First-principles data

formula	space group	case	functional	remark	result
Si7C6Ge	R3m	at 2 GPa	r2SCAN+rVV10	doubtful	near-Fermi-level density of states (DOS, window half-width ≈ 0.4 eV) 0.114 states/eV per atom
Nb3Co8Al	#160	-	DFT-r2SCAN	-	near-Fermi-level density of states (DOS, window half-width ≈ 0.4 eV) 1.033 states/eV per atom; electron spin polarization in an energy window around EF -16.61 %; largest single-site spin moment (m_max) 1.579 μ_B
Ir4Ni4Ge3Si5	#6	-	DFT-PBEsol	-	near-Fermi-level density of states (DOS, window half-width ≈ 0.4 eV) 0.336 states/eV per atom
ZrNb5C6	R32	at 3 GPa	DFT (LDA)	doubtful: the average over energy may be far from the value at the Fermi level itself, and can even change the other way	near-Fermi-level density of states (DOS, window half-width ≈ 0.4 eV) 0.735 states/eV per atom
Ti4Ta3VC8	#12	under uniaxial strain of -2.4% in the [001] direction	rVV10	doubtful: the average over energy may be far from the value at the Fermi level itself, and can even change the other way	near-Fermi-level density of states (DOS, window half-width ≈ 0.4 eV) 0.343 states/eV per atom
W3Mo2Si10	Fmmm	+4.5% uniaxial strain along [100], other dimensions held	DFT-PBE	-	near-Fermi-level density of states (DOS, window half-width ≈ 0.4 eV) 0.131 states/eV per atom
Pd5Hg	#156	(11-20) biaxial strain, ε = +1%	optB88-vdW	doubtful	near-Fermi-level density of states (DOS, window half-width ≈ 0.4 eV) 1.219 states/eV per atom
Pb3HfNb2O9	#65	(001) biaxial strain, ε = +0.5%	WC	-	near-Fermi-level density of states (DOS, window half-width ≈ 0.4 eV) 0.311 states/eV per atom; energy difference ΔE with respect to the unstrained lattice 0.847 meV per atom; average in-plane normal stress (+ tensile, − compressive) 1.888 GPa
NbW2MoSe8	#25	-	r2SCAN+rVV10	doubtful: the average over energy may be far from the value at the Fermi level itself, and can even change the other way	near-Fermi-level density of states (DOS, window half-width ≈ 0.4 eV) 0.247 states/eV per atom
anti-Th3P4-type La4Bi3	-	-	vdW-DF-cx	-	near-Fermi-level density of states (DOS, window half-width ≈ 0.4 eV) 0.949 states/eV per atom
GaAl5N4As2	#156	-	DFT-r2SCAN	-	near-Fermi-level density of states (DOS, window half-width ≈ 0.4 eV) 0.092 states/eV per atom
VHfTaC3	#164	-	rVV10	-	near-Fermi-level density of states (DOS, window half-width ≈ 0.4 eV) 0.346 states/eV per atom
Mn3CoNi8	#47	-	DFT-PBEsol	-	near-Fermi-level density of states (DOS, window half-width ≈ 0.4 eV) 1.118 states/eV per atom; electron spin polarization in an energy window around EF 14.25 %; largest single-site spin moment (m_max) 3.082 μ_B
RbFe2Se3	#63	keeping the CsFe2Se3 lattice	DFT-r2SCAN	-	near-Fermi-level density of states (DOS, window half-width ≈ 0.4 eV) 0.633 states/eV per atom; electron spin polarization in an energy window around EF 9.38 %; largest single-site spin moment (m_max) 3.101 μ_B
Zr3Mo2VN6	#156	-	DFT-PBEsol	-	near-Fermi-level density of states (DOS, window half-width ≈ 0.4 eV) 0.464 states/eV per atom; electron spin polarization in an energy window around EF 0.56 %; largest single-site spin moment (m_max) 0.199 μ_B
Ru3RhCo2Al6	Cmmm	-	BLYP	-	near-Fermi-level density of states (DOS, window half-width ≈ 0.4 eV) 0.563 states/eV per atom